Formula	Space group	Case	Theory	Remark	²⁷Al C_Q [MHz]	Voronoi atomic spin population ρ [electrons]
2H-AlN	-	nearest-neighbor Ti_Al–C_N pair, charge +1, spin 1/2, about C3v symmetry, nucleus: Al with 3 N at 1.87 to 1.89 Å and 1 C at 1.98 Å, 1.98 Å from the atom with the most spin, mean of 3 alike	r2SCAN on HSE06 geometries	-	3.44	0.004
α-Al2O3	R-3c	Ta on Al's site, charge -3, spin 1/2, about C1 symmetry, nucleus: Al with 6 O at 1.72 to 2.02 Å, 3.5 Å from the atom with the most spin	r2SCAN on HSE06 geometries	this charge is never the stable one	-10.1	0.002